Computed values

Formula, Space group, System, Functional, Result
2H-SnS2, -, -, r2SCAN+D3(BJ)-ATM, wavenumber of the lowest-lying optical phonon at the Brillouin zone centre (negative if imaginary) 208.6 cm-1
In3Ga2N3As2, Imm2, -, PET-OMat-S (machine-learned potential), wavenumber of the lowest-lying optical phonon at the Brillouin zone centre (negative if imaginary) 28.48 cm-1
Si-II, -, uniaxial [110] strain of +2.4%, PET-OMAD-S (machine-learned potential), wavenumber of the lowest-lying optical phonon at the Brillouin zone centre (negative if imaginary) 133.4 cm-1
Cu2InAlO4, P-3m1, -, PET-OMAD-S+D3(BJ) (machine-learned potential), wavenumber of the lowest-lying optical phonon at the Brillouin zone centre (negative if imaginary) 39.44 cm-1
In3GaAs2P2, P-4m2, -, PBE, wavenumber of the lowest-lying optical phonon at the Brillouin zone centre (negative if imaginary) 47.84 cm-1
cubic CaTiO3, Pm-3m, external pressure of 6 GPa, rigid-ion Morse (force field), wavenumber of the lowest-lying optical phonon at the Brillouin zone centre (negative if imaginary) 150.8 cm-1
wurtzite GaP, P63mc, -, PBEsol, wavenumber of the lowest-lying optical phonon at the Brillouin zone centre (negative if imaginary) 74.16 cm-1
tetragonal SrC2, I4/mmm, uniaxial [110] strain of -1.5%, PBEsol, wavenumber of the lowest-lying optical phonon at the Brillouin zone centre (negative if imaginary) 190.5 cm-1
InTlNSb, P3m1, -, PBEsol, wavenumber of the lowest-lying optical phonon at the Brillouin zone centre (negative if imaginary) 27.46 cm-1
Al4Te2SeS, P3m1, -, r2SCAN+D4, wavenumber of the lowest-lying optical phonon at the Brillouin zone centre (negative if imaginary) 19.00 cm-1
GeC, P3m1, "under biaxial strain of -4.5% in the (0001) plane, other dimensions fixed", GFN1-xTB (tight binding), wavenumber of the lowest-lying optical phonon at the Brillouin zone centre (negative if imaginary) 86.66 cm-1
Ti3AlGe2, P63/mmc, -, PET-MAD-S 1.6 (machine-learned potential), wavenumber of the lowest-lying optical phonon at the Brillouin zone centre (negative if imaginary) 63.40 cm-1
NiCu4, R-3m, -, PBEsol, wavenumber of the lowest-lying optical phonon at the Brillouin zone centre (negative if imaginary) 75.85 cm-1
TiCo6Sn3Si3, P3m1, -, PET-OMat-S (machine-learned potential), wavenumber of the lowest-lying optical phonon at the Brillouin zone centre (negative if imaginary) -100.0 cm-1
Zn2SeTe, P3m1, "under biaxial strain of -1.5% in the (11-20) plane, other dimensions fixed", PBE+D3, wavenumber of the lowest-lying optical phonon at the Brillouin zone centre (negative if imaginary) 43.86 cm-1
NbN, I4_1md, -, PBEsol, wavenumber of the lowest-lying optical phonon at the Brillouin zone centre (negative if imaginary) 222.8 cm-1
NaLiHg, P-6m2, -, PBE, wavenumber of the lowest-lying optical phonon at the Brillouin zone centre (negative if imaginary) -36.20 cm-1
HgZnS2, P3m1, -, SevenNet-l3i5+D3(BJ) (machine-learned potential), wavenumber of the lowest-lying optical phonon at the Brillouin zone centre (negative if imaginary) 40.24 cm-1
HgZnTe2, P3m1, "+1.5% uniaxial deformation along [0001], cell otherwise fixed", PBE, wavenumber of the lowest-lying optical phonon at the Brillouin zone centre (negative if imaginary) 46.03 cm-1
K2YTe2F, Cmmm, -, PET-MAD-S 1.6 (machine-learned potential), wavenumber of the lowest-lying optical phonon at the Brillouin zone centre (negative if imaginary) 17.01 cm-1
half-Heusler TiNiSi, -, uniaxial [111] strain of +1.6%, PBE, wavenumber of the lowest-lying optical phonon at the Brillouin zone centre (negative if imaginary) 282.3 cm-1
CsKSe, F-43m, -, PBEsol, wavenumber of the lowest-lying optical phonon at the Brillouin zone centre (negative if imaginary) 85.57 cm-1; mean clamped-ion dielectric constant 3.530
BaSrTi2O6, P4/mmm, +0.75% uniaxial strain along [001], rigid-ion Morse (force field), wavenumber of the lowest-lying optical phonon at the Brillouin zone centre (negative if imaginary) 117.0 cm-1
Cd2AsCl, P3m1, uniaxial [0001] strain of -1%, PW91, wavenumber of the lowest-lying optical phonon at the Brillouin zone centre (negative if imaginary) 28.63 cm-1